B2GP-PLYP-D3(BJ)//ωB97X-D3(BJ) predicts that the splitting of a free PtOF molecule into neutral PtF and O fragments (remark: not checked against measurements; a ground state's spin is unsure) has a bond dissociation energy at 0 K of 4.33 eV.
PBEsol (partly with r2SCAN force constants) + T-matrix and Boltzmann transport gives a Sb atom occupying an In lattice site (SbIn) in indium gallium zinc oxide in R3m (ordered structure, charge state +2, phonon-carrier scattering neglected, defect concentration 1×10²⁰ cm⁻³, directionally averaged) (remark: the same calculation in r2SCAN missed its lab check on dopants that give free carriers; the defect's scattering is probably a little low; the real, disordered material conducts heat much less well) a κL (300 K, defect IFC perturbation only) of 21.1 W m⁻¹ K⁻¹.
RPBE//rev-vdW-DF2 predicts that the reaction Ru(acac)3(g) + SiH4(g) → RuSi(s) + 3 CH3CHO(g) + 3 C2H4(g) + 3 CO(g) + 1/2 H2(g) (acac: acetylacetonate) (remark: this method missed its lab check, putting depositions too far uphill) has a ΔE_elec of reaction of 2.36 eV, a ΔG at 200 °C with each gas at 1 bar of -3.98 eV, a ΔG at 300 °C with each gas at 1 bar of -5.20 eV and a ΔG at 400 °C with each gas at 1 bar of -6.41 eV.
HSE06-D3//r2SCAN+rVV10 predicts that AlMe3 adsorbed on hydroxylated α-Al2O3(1-102), with 4.1 terminal OH and 4.1 bridging OH per nm² (0.82 intact molecules per nm²) (remark: not checked against measurements; counts from the monomer, though the vapour can be largely dimers; at best metastable, as a reacted form is lower in r2SCAN+rVV10) has an E_ads (negative for stable adsorption) of -1.95 eV.
r²SCAN predicts that S at an interstitial site (Sᵢ) in ruthenium aluminide in Pm3̄m (most favorable position, S surrounded by 2 Al and 4 Ru atoms) has a nearest S–Al separation of 2.10 angstrom, a nearest S–Ru separation of 2.22 angstrom and a distance from S to the nearest ideal Al lattice site of 1.49 angstrom.
PBEsol on r2SCAN+rVV10 geometries predicts that anatase TiO2 with 1 Zr for Ti in 8 formula units ((001) film at 0% biaxial strain, space group P-42m, the ideal anatase cell's axes a ≤ b) (remark: not checked against measurements) has a mean Z*aa(O) of -3.21 e, an avg. O Born effective charge (BEC, bb component) of -3.21 e and a mean Born effective charge Z*cc of O of -2.80 e.
transition-state theory on rev-vdW-DF2//r2SCAN+rVV10 predicts that the reaction [C2H5O]* + MoO2Cl2 → Cl* + [C2H5O]MoO2Cl at a full inhibitor layer of ethanol (bound by EtOH + OH* → C2H5O* + H2O; 3.4 per nm²) on OH-terminated amorphous SiO₂ (4.1 OH nm⁻²) (1.45 nm² supercell, gas pressure 10 Pa) (remark: not checked against measurements; an unconfirmed saddle; one patch of a glass that a learned potential made; the slab has a lower form; with estimated vibrations) has an Arrhenius activation energy for reaction from the adsorbed state (400 °C) of 1.05 eV, a log10 of the rate constant from the adsorbed state in s⁻¹ at 400 °C of 3.7, a log10(k_−1/s⁻¹) for the reverse step at 400 °C of 9.4 and a decadic logarithm of the reaction probability per incident molecule at 400 °C of -10.3.
RPBE on rescaled rev-vdW-DF2 geometries gives C in place of one Mo atom 2.3 Å below the stepped Mo(321) surface (C relaxes off the site) (remark: the same calculation in rev-vdW-DF2 missed its lab check on pure metals; a host atom moved far off its site) a substitution energy of C for Mo (C referenced to gas-phase CH₄ minus 2 H₂, Mo to solid Mo) of 2.51 eV and an impurity segregation energy, E(this site) − E(same site type 4.0 Å deep) of -1.49 eV.
HSE06 on r2SCAN+rVV10 geometries gives ZrO₂ (Pca2₁) doped with Si at 6.25% of the cation sublattice (0% biaxially strained (111) film, disorder represented by a single Zr₃₀Si₂O₆₄ SQS, concerted polarization flip via Pbcm as the oxygens pass between cations from one side of their plane to the other) (remark: not checked against measurements) a ferroelectric switching energy barrier of 202.0 meV per formula unit.
RPBE on rescaled rev-vdW-DF2 geometries gives Hf in place of one Ir atom 2.2 Å below the Ir(111) surface (remark: the same calculation in rev-vdW-DF2 missed its lab check on pure metals) a ΔE_sub (Hf from Hf(s), Ir to Ir(s)) of -3.02 eV and an impurity segregation energy, E(this site) − E(same site type 4.4 Å deep) of -0.67 eV.
RPBE//rev-vdW-DF2 predicts that the reaction Ru(CH2CHCHCH2)* + O* → Ru(CH2CHCHCH)* + OH* on Ru(0001) (remark: this method puts whole depositions too far uphill) has a ΔE of reaction with adsorbates at infinite separation of 0.55 eV.
harmonic transition-state theory on rev-vdW-DF2 gives the reaction of adsorbed Mo(NH)Cl₄ with adsorbed H to produce adsorbed Mo(NH)Cl₃ and HCl on the Mo/N-terminated (001) surface of β-Mo₂N (remark: this method missed its lab check on barriers; the program warned about an electronic state; close to its periodic image, so may depend on the cell's size; only an estimate, as no saddle converged) a log10 of the reverse reaction rate per site in s⁻¹ at unit coverages and 300 °C of -2.7.
r2SCAN+rVV10 gives the removal of one surface atom as CuF2(g) on initially unpassivated copper (111) surface with fluorine adsorbed to an areal density of 18.2 atoms/nm² (A = 0.66 nm² per surface cell) (remark: not checked against measurements; a rebuilt layer, which a real surface needn't reach; an upper bound) an E_rem, lowest value among the sites found, any ligands sourced from the surface of 3.51 eV.
BEEF-vdW on rescaled rev-vdW-DF2 geometries predicts that the Si-terminated TaSi₂(101̄2) surface with one Si atom at 4.2 Å depth replaced by Sn (remark: the same calculation in rev-vdW-DF2 missed its lab check on pure metals) has an E_f(Sn_Si) with μ_Sn from solid α-Sn and μ_Si from solid Si of 1.87 eV.
LDA gives wz-GaN:Mg,Si with 16.7% Mg and 16.7% Si as percentages of all cation sites (single-domain (0001) epitaxial film, +2% biaxial strain, alloy modeled by one Ga₃₂Mg₈Si₈N₄₈ SQS) (remark: not checked against measurements) an elastic tensor component C11 of 307 GPa, an elastic tensor component C12 of 103 GPa, an elastic tensor component C13 of 95 GPa, an elastic tensor component C33 of 320 GPa and an elastic tensor component C44 of 96 GPa.
rev-vdW-DF2 on r2SCAN+rVV10 geometries predicts that the reaction Si-C + H2O → Si-OH + H-C of one molecule with one Si-C bond in a-SiCN:H (39 at.% H, Si₃₆N₂₂C₂₈H₅₄) (one bond chosen as representative, 1.89 Å long, coordination 3 N + 1 C at the attacked Si and 2 H + 2 Si at the leaving C, angles to the bond at that C 107°, 110°, 115°) (remark: not checked against measurements; the glass is a bond-switching model) has an insertion energy of the intact molecule from the gas phase to a site beside the bond in the empty glass of -0.41 eV.
ωB97M-V/SMD//B3LYP-D4 predicts that the aqueous cleavage of the Si-Ge bond of Si(OSiH3)(GeH3)2-GeH3 (a cluster model of SiGe under its native oxide) by F⁻ (3 additional explicit H₂O, etchant at 1 mol L⁻¹, associative reaction path) (remark: this method missed its lab check; ωB97M-V's barriers for Ge and SiGe are far above those from measured etch rates) has a largest free energy barrier at 25 °C measured from the reactants or any preceding minimum of 64.5 kJ/mol, a log10 of the Eyring rate constant per bond (s⁻¹) at 25 °C and 1 M etchant of 1.5 and a per-bond log_10(k_TST/L mol⁻¹ s⁻¹) at 25 °C in the dilute limit of 1.5.
GGA-PBEsol predicts that ZrO₂ (Pca2₁) ((111) film, -1% biaxial strain, single domain, axis 1 = long axis, axis 3 ∥ P (fluorite reference)) (remark: not checked against measurements) has an elastic tensor component C11 of 393 GPa, an elastic tensor component C22 of 382 GPa, an elastic tensor component C33 of 364 GPa, an elastic tensor component C23 of 130 GPa, an elastic tensor component C13 of 124 GPa and an elastic tensor component C12 of 162 GPa.
r2SCAN+rVV10 gives a freestanding (001)-oriented Hf₀.₅Zr₀.₅O₂ thin film 6 cation layers thick, cut from the ferroelectric orthorhombic Pca2_1 phase (polarization along c, alternating Hf and Zr planes, 1 F⁻ adsorbed on the positive surface and as many O replaced by F on the negative surface per 26 Å² cell) (remark: not checked against measurements) a ratio of mid-film to bulk polar displacement along the bulk polar direction of 110 %, a magnitude of the in-plane relative cation–anion displacement in the middle of the slab of 0.008 angstrom and a cation off-centering with respect to the anion sublattice in the middle of the film, toward the positive face of 0.317 angstrom.
B3LYP-D4/C-PCM with no outer waters gives aqueous [Mn(NH3)3(OH)(H2O)]⁺ (trigonal bipyramidal, sextet) an O–H bond length for the most positively charged H of 0.970 angstrom, a ZPVE of 386.7 kJ/mol and a CN_Mn of 5.
r2SCAN ΔSCF gives a Zn atom (neighbours O at 1.88, 1.93, 1.95 and 2.12 Å; nearest metal Zn at 2.90 Å) in amorphous oxide with a metal composition of In:Ga:Zn = 2:2:1 (quenched structure 2, no defects) (remark: not checked against measurements; a learned potential made the glass) an EB(Zn 2p) − ⟨EB(Zn 2p, defect-free film)⟩ of -0.27 eV.
DLPNO-CCSD(T)/CBS//B3LYP-D4 plus ωB97M-V/SMD solvation gives aqueous-phase Si–N bond cleavage by H2O in the silicon nitride model cluster Si(OH)₃-NHSiH₃ (associative mechanism, in pure water, 3 extra water molecules treated explicitly) (remark: this method missed its lab check; the change with temperature is unreliable; ωB97M-V's Si-N barriers are far below those from measured etch rates) a common logarithm of the transition-state theory (TST) rate per bond per second in pure water at 80 °C of -3.2 and a common logarithm of the transition-state theory (TST) rate per bond per second in pure water at 160 °C of -1.9.
rev-vdW-DF2//r2SCAN+rVV10 gives tetrakis(dimethylamido)hafnium adsorbed on a full inhibitor layer of HCOOH (bound by HCOOH + NH2* → CHO2* + NH3; 4.3 per nm²), less one molecule per cell, on amorphous Si₃N₄ with 4.3 NH₂ and 4.3 NH per 100 Å² of surface (slab cell with a surface area of 1.16 nm²) (remark: not checked against measurements; one patch of a glass that a learned potential made; the slab has a lower form) an adsorption energy for molecular (undissociated) adsorption, negative if favourable of -0.94 eV.
r2SCAN+rVV10 gives the reaction HCOOH → O2CH* + H* (by O-H scission) on bare W(110) slab (slab cell with a surface area of 1.13 nm²) a Bader atomic charge of the W atom taking part in the reaction, at the transition state of 0.34 e, a Bader atomic charge of the O atom taking part in the reaction, at the transition state of -1.06 e and a Bader atomic charge of the H atom taking part in the reaction, at the transition state of 0.14 e.
rev-vdW-DF2 predicts that Ag4/H-Si(111), with one H on every top Si atom (best structure from the search, no reaction with the substrate) (remark: the same calculation in r2SCAN+rVV10 missed its lab check; rests on an intact structure that is metastable against reacting with the surface) has an Eb/n relative to isolated adatoms (positive = attractive) of 0.96 eV, an E_detach (one atom to an isolated adatom) of 1.48 eV, a formation energy per atom relative to the bulk metal of 1.34 eV, a binding energy per atom relative to free atoms (positive = bound) of 1.43 eV and an E_2 + E_2 − EN (adsorbed clusters, N the total number of atoms) of 0.97 eV.
r2SCAN on HSE06 geometries predicts that Ti at an interstitial site (Tiᵢ) in 4H-silicon carbide in P6₃mc (4H polytype, charge +2, spin 1, about C3v symmetry, nucleus: C with 4 Si at 1.85 to 1.89 Å, 3.96 Å from the atom with the most spin, mean of 3 alike) has an atomic spin population (Voronoi partitioning) of 0.012 electrons.
r²SCAN predicts that amorphous indium zinc oxide (2:1 In:Zn) with one O replaced by N (O site originally coordinated by four In atoms at 2.07, 2.15, 2.23 and 2.52 Å) (remark: a learned potential made the glass; not checked against measurements, and a related check on crystals missed; one site in one model) has a reaction energy for filling the oxygen vacancy with ½N₂ (charge state 0 → -1, Fermi level at the CBM, negative if favorable) of 1.45 eV and a reaction energy for filling the oxygen vacancy with ½N₂ (charge state +2 → -1, Fermi level at the CBM, negative if favorable) of 1.55 eV.
HSE06 gives a B atom occupying a Hf lattice site (BHf) in monoclinic hafnia in P2₁/c (ground-state configuration in each charge state) (remark: not checked against measurements) a min eig(Pij), elastic dipole tensor, q = -1, EF − E_VBM = 0 (positive for expansion) of -4.7 eV, an intermediate principal value of the elastic dipole tensor (positive = expansive) for charge state -1, Fermi level at the VBM of 1.0 eV and a largest eigenvalue of the defect force-dipole tensor at charge -1, with the Fermi level at the valence band edge (positive when the defect expands the lattice) of 7.7 eV.
r2SCAN+rVV10 gives the reaction Ru(tmm)(CO)3 → Ru(tmm)(CO)2* + CO (Ru(tmm)(CO)3 = tricarbonyl(trimethylenemethane)ruthenium) on amorphous Si2N2O with 1.7 NH2, 3.4 OH and 3.4 NH per nm² (1.18 nm² cell) (remark: one patch of a glass that a learned potential made; the slab has a lower form) a dTS(Ru–O) of the bond formed in the reaction of 2.64 angstrom, a Ru–C separation at the saddle point for the bond that breaks of 2.59 angstrom and a lower bound on the imaginary frequency along the reaction coordinate at the transition state of 122 cm^-1.
ωB97X-D3(BJ) predicts that the homogeneous gas-phase silylation step Ti(CH₃)Cl₃ + Si₂H₆ → Ti(SiH₃)(CH₃)Cl₂ + SiH₃Cl has an entropy of the singlet transition state relative to the separated reactants at 298 K and 1 bar of -176.7 J/(mol K) and a zero-point energy correction to the activation enthalpy from separated reactants (singlet pathway) of 9.7 kJ/mol.
r²SCAN predicts that an O atom (bonded to 3 In and 1 Ga; 3.02 Å from the defect) at an O vacancy (charge 0; the missing O was bonded to 1 In, 1 Ga and 1 Zn; nearest metals Ga at 1.6 Å, Zn at 1.6 Å, In at 2.0 Å, In at 3.5 Å and Ga at 3.6 Å) in amorphous oxide with a metal composition of In:Ga:Zn = 2:1:2 (remark: such values missed their lab check; a learned potential made the glass) has a ¹⁷O C_Q of 2.14 MHz and an asymmetry parameter of the nuclear quadrupole interaction of 0.86.
DD-r2SCAN gives a native Ge interstitial (Geᵢ) in zincblende SiGe in F4̄3m (ordered alloy, total magnetic moment 0 μB for q = +2 and 1 μB for q = +1) (remark: one charge is never the lowest (negative U); from an extrapolated curve; such barriers missed their lab check, and real ones can be far lower) a classical electron capture barrier at charge +2 from the configuration coordinate diagram of 0.35 eV.